First-principles data

adsorbate-free W(110) against non-crystalline Si3N4 with 4.3 NH2 and 4.3 NH per square nanometre, initial uptake of tetrakis(ethylmethylamido)hafnium after the inhibitor 3-hexyne (100 Pa; a layer with a one-molecule gap in each cell wherever it stays), precursor partial pressure 10 Pa by transition-state theory on optB88-vdW//r2SCAN+rVV10 (no better than guessing on published processes) (remark: r2SCAN+rVV10 missed its lab check on sticking probabilities; first steps on ideal surfaces, not a film's selectivity; one patch of a glass that a learned potential made; the slab has a lower form; this approach missed its lab check on selectivity; uptake on W(110) is rough) => log10 uptake rate on W(110) minus log10 uptake rate on Si3N4 at 150 °C -6.1, log10 uptake rate on W(110) minus log10 uptake rate on Si3N4 at 250 °C -6.8, log10 uptake rate on W(110) minus log10 uptake rate on Si3N4 at 350 °C -6.4